DFT results

With r2SCAN, we obtain for a (100)-oriented AgHg2AlSe4 surface [I-42m] (6.0 Å thick film) a conduction band minimum below the vacuum level of 4.08 eV.
Calculations on a (100)-oriented CaMgGe surface [Pnma] (7.4 Å thick film) with HSE06 yield an ionisation energy of 2.14 eV.
Calculations on a (010)-oriented Nb5Mo surface [Cmmm] (20.5 Å thick film) with r2SCAN yield an electronic DOS in a window of about ±0.2 eV centered on the Fermi energy of 1.090 states/eV per atom.
Calculations on InSb2Te3Se [Pm] with rev-vdW-DF2 yield a calculated density of 6.382 g/cm³, a mean distance to the closest neighbouring atom of 2.984 Å, a cell length a of 7.470 Å, a cell length b of 4.295 Å, a unit-cell parameter c of 13.53 Å and a conventional-cell β of 100.6 deg.